Calculated properties

gaseous MnOF2⁻, quintet, anion of: difluorooxomanganese; ωB97X-D3(BJ); mode 2 harmonic frequency (6 modes sorted low to high) 193 cm-1; mode 3 harmonic frequency (6 modes sorted low to high) 203 cm-1; mode 4 harmonic frequency (6 modes sorted low to high) 494 cm-1; mode 5 harmonic frequency (6 modes sorted low to high) 553 cm-1; mode 6 harmonic frequency (6 modes sorted low to high) 761 cm-1
a rearranged form of amorphous Al2O3 with F, after replacing 2.7 O per nm² by 2 F each, 1.11 nm² cell; HSE06//r2SCAN+rVV10 (remark: one patch of a glass that a learned potential made); VBM of the upper half of the slab vs. vacuum -9.99 eV; CBM of the slab's upper half vs. vacuum -3.33 eV
reaction Hf(NCO)3(g) + e⁻ → Hf(NCO)2(g) + NCO⁻(g); r2SCAN-D4//ωB97X-D3(BJ) (remark: not checked against measurements); thermodynamic threshold (T = 0 K) 2.13 eV
the gas-phase reaction WCl5 + SiH3NHSiH3 → W(N(SiH3)2)Cl4 + HCl, second reactant: a molecular model of an imide bridge; surface modeled: silicon nitride; transition-state theory with Eckart tunneling on ωB97M-V//ωB97X-D3(BJ) (ωB97X-V for some structures) (remark: not checked against measurements; strong spin-orbit coupling is left out); common logarithm of the high-pressure limiting rate coefficient in cm³ molecule⁻¹ s⁻¹ at 100 °C -19.6; common logarithm of the high-pressure limiting rate coefficient in cm³ molecule⁻¹ s⁻¹ at 200 °C -18.7; common logarithm of the high-pressure limiting rate coefficient in cm³ molecule⁻¹ s⁻¹ at 300 °C -18.1; common logarithm of the high-pressure limiting rate coefficient in cm³ molecule⁻¹ s⁻¹ at 400 °C -17.6
HfCp2Cl2 adsorbed on α-cristobalite SiO2(101) with 4.9 single silanols per nm², coverage 0.61 per nm², intact; rev-vdW-DF2//r2SCAN+rVV10 (remark: the same calculation in r2SCAN+rVV10 missed its lab check); binding energy to the surface (negative if bound) -0.79 eV
gaseous ZnMe(OAc); PBE0-D3(BJ); magnitude of the dipole moment 0.74 D; highest occupied molecular orbital eigenvalue, ε_HOMO -7.98 eV; calculated HOMO-LUMO energy gap 7.54 eV; ZPE 227.3 kJ/mol; S⦵(298 K) 392 J/(mol K); harmonic wavenumber of the most intense infrared absorption 1592 cm-1
the gas-phase dissociative electron attachment e⁻ + GaEt2Cl → GaEtCl + C2H5⁻; PBE0-D3(BJ)//ωB97X-D3(BJ) (remark: not checked against measurements); thermodynamic threshold (T = 0 K) 3.20 eV
clean tungsten (110) surface, reaction triazole → C2H2N3* + H* (by N-H scission; triazole = 1,2,4-triazole), cell footprint 1.13 nm², gas pressure set to 10 Pa; transition-state theory on optB88-vdW//r2SCAN+rVV10 (remark: r2SCAN+rVV10 missed its lab check on sticking probabilities; with estimated vibrations); decadic logarithm of the rate coefficient in s⁻¹ for reaction out of the adsorbed state at 250 °C 3.4
the gas-phase reaction InMe(NH2)2 → In(NH2)2 + Me; r2SCAN-D4//PBE0-D3(BJ) (remark: not checked against measurements); enthalpy of bond dissociation at 298 K 236.0 kJ/mol
zinc-blende GaAs, Ga-site Ni, charge state -1, 2 unpaired electrons, free-carrier scattering neglected, defect concentration 1 × 10²⁰ cm⁻³; PBEsol (partly with r2SCAN force constants) + T-matrix and Boltzmann transport (remark: the same calculation in r2SCAN missed its lab check on dopants that give free carriers; the defect's scattering is probably a little low; leaves out scattering by the defect's spin or reorientation; from a small supercell, whose images affect the defect strongly; sensitive to a small gap between the defect's levels); lattice thermal conductivity κ_L at 300 K for a boundary mean free path of 20 nm 4.99 W m⁻¹ K⁻¹; lattice thermal conductivity κ_L at 300 K for a boundary mean free path of 100 nm 8.98 W m⁻¹ K⁻¹; lattice thermal conductivity κ_L at 300 K for a boundary mean free path of 1000 nm 13.2 W m⁻¹ K⁻¹
gaseous Si(OMe)2, name: dimethoxosilicon; ωB97X-D3(BJ); charge on the Si atom from Hirshfeld population analysis (HPA) 0.30 e; charge on each OCH3 ligand (Hirshfeld) -0.15 e
4-atom Cu cluster on bare bixbyite In2O3(111), most stable structure located, not reacted with the substrate; rev-vdW-DF2 (remark: the same calculation in r2SCAN+rVV10 missed its lab check); island binding energy per atom with respect to well-separated adatoms (> 0 if bound) 0.08 eV; E_(N−1) + E_1 − E_N (adsorbed clusters and isolated adatom) 0.40 eV; energy per metal atom referenced to the bulk phase of the metal 0.83 eV; E_b = (E_slab + n E_atom − E_cluster/slab)/n 2.77 eV
a single Ru adatom on Cu(111) with a quarter monolayer of I; transition-state theory on RPBE with r2SCAN+rVV10's prefactor (remark: not checked against measurements; the adatom is metastable, as it's lower once it enters or rearranges the surface; functionals disagree on its spin; the added element's arrangement is assumed); k_hop per path along the easiest direction (T = 25 °C) 7e+10 s⁻¹; k_hop per path along the easiest direction (T = 100 °C) 1.5e+11 s⁻¹
gas-phase dissociative electron attachment e⁻ + GaMe2(NHMe) → GaMe2⁻ + NHMe; r2SCAN-D4//ωB97X-D3(BJ) (remark: not checked against measurements); thermodynamic threshold (T = 0 K) 2.56 eV
ThCr2Si2-type SrCo2Si2, cell and coordinates from the r²SCAN meta-GGA; LAK + Boltzmann transport with a constant mean free path (remark: not checked against measurements); orbital MR (B ⊥ I, Bλ = 100 T nm, three-axis average) 0.29 %; orbital MR (B ⊥ I, Bλ = 1000 T nm, three-axis average) 10 %; three-axis-averaged longitudinal orbital magnetoresistance at Bλ = 100 T·nm 0.054 %; three-axis-averaged longitudinal orbital magnetoresistance at Bλ = 1000 T·nm 1.4 %
one Pb atom on free-standing pristine monolayer GaSe; rev-vdW-DF2 on r2SCAN+rVV10 geometries (remark: not checked against measurements; the top is a crossing of two electronic states); ΔE‡ for passage through the sheet, relative to the landing site 1.65 eV
reaction CO* → C* + O* on Al-terminated θ-CuAl2(001); harmonic transition-state theory on RPBE//rev-vdW-DF2; log10 k_f(200 °C) in s⁻¹ 8.0; log10 k_f(300 °C) in s⁻¹ 8.9; log10 k_f(400 °C) in s⁻¹ 9.5; log10 of the reverse rate constant in s⁻¹ at 300 °C, per site at unit coverages -10.0; log10 of the reactive sticking probability at 300 °C -6.3
S substituting for Al at the Σ5 (310)[001] symmetric tilt grain boundary in L12 Al3Sc, number of solute atoms per unit GB area = 0.95 nm⁻²; r2SCAN (remark: not checked against measurements); segregation energy from the same sort of site in bulk Al3Sc (negative if bound) at the most stable site -1.93 eV
oxygen vacancy in TiN(001)/monoclinic HfO2(010)/TiN(001) capacitor stack with 3.7 nm⁻² of additional oxygen, interface #2, 4.3 Å from the electrode's outermost atomic layer, in the monoclinic phase of HfO2, CN = 4 (Hf), 9.4×10¹³/cm²; LAK (remark: one site in one model; includes a wider rearrangement of the stack; only its sign was checked against measurements); Δφ_bn (positive if EWF rises) -0.22 eV
a-Si3N4 with 4.3 NH2/nm² and 4.3 NH/nm², (cyclopentadienyl)tris(dimethylamido)hafnium adsorbed on a full inhibitor layer of 2,2,6,6-tetramethyl-3,5-heptanedione (enol) (bound by Hthd + NH2* → C11H19O2* + NH3; 1.7 per nm²), less one molecule per cell,, 1.16 nm² surface unit cell; rev-vdW-DF2//r2SCAN+rVV10 (remark: not checked against measurements; one patch of a glass that a learned potential made; the reference layer relaxed to a lower form; the slab has a lower form); E_ads of the molecule (negative = bound) -0.82 eV
C54 TiSi2(001) / 7 atomic planes of Ti-terminated rock-salt TiN(111) / C54 TiSi2(001) junction, bottom layer first, surface-cell ratio 3:7:3, strain ≤ 3%, close-packed rows twisted 18° at the lower interface and 18° at the upper, axes ordered a < b < c; LAK + Landauer transport (remark: the same calculation in r2SCAN missed its lab check on sharp joins of pure metals; an idealized interface); Sharvin-corrected specific resistance 3.08 fΩ m²; average electron reflection coefficient 62.7 %; area-normalized Landauer conductance 0.2035 ×10¹⁵ S/m²
Pca2₁ Hf0.5Zr0.5O2, (101) thin film under -2% epitaxial strain, equal biaxial, one Hf16Zr16O64 SQS supercell, single-domain, Cartesian 1 along the longest lattice vector of the polar cell, 3 along +P with fluorite as the zero of polarization; r2SCAN+rVV10 (remark: not checked against measurements); effective piezoelectric coefficient d33,f of a clamped film along the film normal -5.46 pm/V
aqueous half-reaction [Co(NH3)5(H2O)]³⁺ + e⁻ ⇌ [Co(NH3)5(H2O)]²⁺; r2SCAN-D4/SMD//B3LYP-D4 with 12 explicit outer waters (remark: the method's mean absolute error on like measurements is 0.30 V); standard potential E° vs. SHE -0.13 V
clean ruthenium (0001) surface, tricarbonyl(trimethylenemethane)ruthenium adsorbed on a full inhibitor layer of ethanethiol (bound by EtSH → C2H5S* + ½ H2; 6.3 per nm²), less one molecule per cell,, 1.57 nm² surface unit cell; optB88-vdW//r2SCAN+rVV10 (remark: not checked against measurements); E_ads of the molecule (negative = bound) -0.54 eV
gas-phase dissociative ionization e⁻ + SnMeI3 → SnI3 + CH3⁺ + 2 e⁻; ωB97M-V//ωB97X-D3(BJ) (remark: not checked against measurements); thermodynamic threshold (T = 0 K) 12.38 eV
In-Ga-Zn oxide (amorphous, 3:2:1 metal atomic ratio), O atom (neighbours Ga at 1.83 Å (which has 4 O), In at 2.07 Å (5 O), In at 2.17 Å (6 O)), undefected host, quenched structure no. 1; r2SCAN (remark: not checked against measurements; a learned potential made the glass); O 1s XPS binding energy shift (initial-state approximation) referenced to the mean of all O sites in the defect-free film 0.18 eV
SrTiO3 (Pm-3m), cubic perovskite, (001)[110] shear, remaining stress components relaxed; r2SCAN (remark: in r2SCAN the structure is unstable, or nearly so, even before it's strained); true shear stress at a shear strain of 1.4% 1.72 GPa; true shear stress at a shear strain of 3.5% 4.29 GPa; true shear stress at a shear strain of 7% 8.58 GPa; true shear stress at a shear strain of 10.5% 12.9 GPa; true shear stress at a shear strain of 14% 17.1 GPa; true shear stress at a shear strain of 17.5% 21.3 GPa
Zr–O bond cleavage in Zr(OH)3-OZr(OH)3 (a cluster model of ZrO2) by HF in aqueous solution, 3 additional explicit water molecules, 1 M etchant, pathway in which the metal first binds the incoming group; PBE0-D3(BJ)/SMD//B3LYP-D4 (remark: this method missed its lab check; the metal has fewer neighbors than in many solids, so may react far more easily than its film; the metal may hold too few waters; ωB97M-V's barriers on metals are below measured ones; forms with a further bridge, which can be much lower, were left out); Δ‡G at 25 °C (greatest increase from the reactants or any preceding local minimum) 45.0 kJ/mol; log10 k (Eyring, per bond, k in s⁻¹, 25 °C, 1 M etchant) 4.9
a shorted capacitor of polar (Pca21) ZrO2 (001) between Al(111) electrodes, 8 cation planes thick, fcc Al strained to fit the film, abrupt single-domain model, polarization counted from cubic fluorite; PBEsol on r2SCAN+rVV10 geometries (remark: the same calculation in r2SCAN+rVV10 missed its lab check; the electrode is strained by up to 6.5%; includes any change in the interface's bonding); ferroelectric modulation of the electron barrier height (polarisation away from minus towards the electrode) -0.06 eV
monoclinic ZrO2, Zr-site Cr, net spin moment: 3 μB for charge -1, 4 μB for charge -2; HISS (remark: such values missed their lab check); vertical excitation energy from the defect level to the CBM, initial charge state -2 3.52 eV
the gas-phase dissociative electron attachment e⁻ + GaF2I → GaFI + F⁻; B2GP-PLYP-D3(BJ)//ωB97X-D3(BJ) (remark: not checked against measurements); thermodynamic threshold (T = 0 K) 1.73 eV
2H-WS2, S-site N next to S-site N, 2H polytype, at the measured lattice, charge 0, atom: W with 2 N at 2.01 Å and 4 S at 2.42 to 2.45 Å, 2.0 Å from the defect; PBEsol ΔSCF on r2SCAN geometries (remark: such values missed their lab check, which had only other elements); W 4f core-electron binding energy shift (ΔCEBE) relative to the pristine lattice 0.08 eV